{"formula": "iron mononitride (FeN)", "sg": "I4/mmm", "xc": "HSE03", "net spin moment [μ_B/atom]": 0.0}
{"formula": "fluorite-type neptunium dihydride", "case": "+2.4% biaxial strain in the (001) plane, other dimensions held", "xc": "r2SCAN", "remark": "not the ground state", "net spin moment [μ_B/atom]": 1.3}
{"formula": "CrZn intermetallic", "sg": "P4/nmm", "case": "spins parallel", "xc": "rMS-RPBEl", "net spin moment [μ_B/atom]": 0.0}
{"formula": "alpha-cobalt", "sg": "P6₃/mmc", "case": "spins up-down-up-down", "observed": "Co (P63/mmc): saturation moment per atom = 1.72 μB (bulk)", "xc": "PBEsol", "net spin moment [μ_B/atom]": 0.0}